Computed values

mBJ predicts that In2AlP3 [Imm2] (lattice parameters set to In2AlAs3 values) has a hole effective mass (harmonic mean over directions) of 0.292 m_0. SCAN gives KPH [P1] a hole effective mass (harmonic mean over directions) of 2.012 m_0. r2SCAN+D3(BJ) gives C6H10INO2 [P-1] a hole effective mass (harmonic mean over directions) of 3.158 m_0. AM05 gives LaAlF6 [Fm-3m] (under uniaxial strain of -2% in the [110] direction) (remark: doubtful) a hole effective mass (harmonic mean over directions) of 5.491 m_0. r2SCAN+rVV10 gives C34H20F4O2 [P-1] (under 6 GPa) (remark: doubtful) a hole effective mass (harmonic mean over directions) of 1.374 m_0. TPSS gives Sc3Ga2Al3P8 [Cmm2] (biaxially strained by -0.8% in the (001) plane) (remark: doubtful) a hole effective mass (harmonic mean over directions) of 1.412 m_0. DFT-PBEsol predicts that strontium orthostannate [P21/c] (under uniaxial strain of +0.8% in the [010] direction) (remark: doubtful) has a hole effective mass (harmonic mean over directions) of 3.173 m_0. DFT (r2SCAN) predicts that Sc3Ga2Al2N7 [R3m] (under uniaxial strain of +1.2% in the [11-20] direction) has a hole effective mass (harmonic mean over directions) of 0.582 m_0, an E_strain of 1.675 meV per atom and a uniaxial stress (+ tensile, − compressive) of 4.454 GPa. rev-vdW-DF2 predicts that γ-SeO2 [Pmc21] (+3.6% shear strain between [001] and [100]) has a hole effective mass (harmonic mean over directions) of 2.745 m_0, an E_strain of 0.437 meV per atom and a shearing stress of 0.276 GPa. DFT-PBEsol predicts that KAuCdTe2 [P2/c] has a hole effective mass (harmonic mean over directions) of 0.532 m_0, a Voigt–Reuss–Hill shear modulus of 4.23 GPa, an isotropic Young's modulus in the Voigt–Reuss–Hill (VRH) scheme of 11.66 GPa, a Hill-averaged Poisson ratio of 0.378 and a vL (polycrystal) of 1.898 km/s. DFT (r2SCAN) gives Li2BaCrO4 [I-42m] a hole effective mass (harmonic mean over directions) of 2.442 m_0, a Voigt–Reuss–Hill shear modulus of 30.73 GPa, an isotropic Young's modulus in the Voigt–Reuss–Hill (VRH) scheme of 82.13 GPa, a C11 of 134.6 GPa, a C12 of 67.63 GPa and a C13 of 57.18 GPa. vdW-DF-cx predicts that CsLiZrF6 [P312] (biaxially strained by -1.5% in the (0001) plane) has a hole effective mass (harmonic mean over directions) of 2.507 m_0. TPSS gives delafossite ScCuO2 [R-3m] ((0001) plane strained biaxially by +4.5%, remaining dimensions unchanged) (remark: doubtful) a hole effective mass (harmonic mean over directions) of 1.110 m_0. EV93 gives CaGeSe2O8 [R-3m] a hole effective mass (harmonic mean over directions) of 1.541 m_0. r2SCAN+D3(BJ)-ATM gives C6H14N2 [P21/c] (biaxially strained by +2.25% in the (001) plane) a hole effective mass (harmonic mean over directions) of 2.336 m_0. rSCAN gives Li2CdSiSe4 [I-42m] a hole effective mass (harmonic mean over directions) of 1.375 m_0. r2SCAN+D3(BJ) gives C10H15N3O8 [P1] (remark: doubtful) a hole effective mass (harmonic mean over directions) of 3.332 m_0. DFT-PBEsol predicts that TlI-type tin monosulfide (biaxially strained by +2% in the (010) plane) (remark: doubtful) has a hole effective mass (harmonic mean over directions) of 0.099 m_0. Experimentally, unstrained SnS (orthorhombic, Pnma) has a hole mass of 0.95 m_e (density-of-states). DFT (r2SCAN) predicts that AgC2N3 [Cmcm] (remark: doubtful) has a hole effective mass (harmonic mean over directions) of 1.092 m_0. r2SCAN+D4 predicts that In2Ga3P5 [Imm2] (+1.6% biaxial strain in the (100) plane) has a hole effective mass (harmonic mean over directions) of 0.236 m_0, an E_strain of 6.053 meV per atom and a direction-averaged in-plane stress σip (positive for tension) of 2.696 GPa. r2SCAN+rVV10 gives Sc3Ga2N5 [I-4m2] a hole effective mass (harmonic mean over directions) of 1.074 m_0. SCAN+rVV10 gives C2N4O4S3 [C2/c] (under 1.5 GPa) a hole effective mass (harmonic mean over directions) of 3.016 m_0. hybrid DFT (HSE06) predicts that NaScAg2Cl6 [R3] (remark: doubtful: two programs disagree under PBEsol) has a hole effective mass (harmonic mean over directions) of 3.558 m_0. r2SCAN+rVV10 gives Ge2O3 [R-3] a hole effective mass (harmonic mean over directions) of 0.774 m_0.